DFT results

r2SCAN run on α-cristobalite SiO2(101) with 4.9 F per nm², then modified (O replaced by 2 F: 3.7 per nm²), recoil ejection of OSiF3 from the surface, center-of-mass impulse on OSiF3 along the outward normal, with its O atom 2.54 Å below the highest atom and 1 O-Si bond to the substrate, cell area 1.63 nm², T = 0 K finished: r(O–Si) of the bond to the substrate prior to the kick = 1.60 Å, intra-group O-Si bond length in the unkicked structure = 1.60 Å, average intra-group F-Si bond length before the kick = 1.57 Å, net Bader (AIM) charge on the group in the pre-recoil state = -0.80 e, q(O) of the kicked atom (Bader partitioning, before recoil) = -1.61 e, average QTAIM charge of the Si atoms directly bonded to it before the impulse = 3.25 e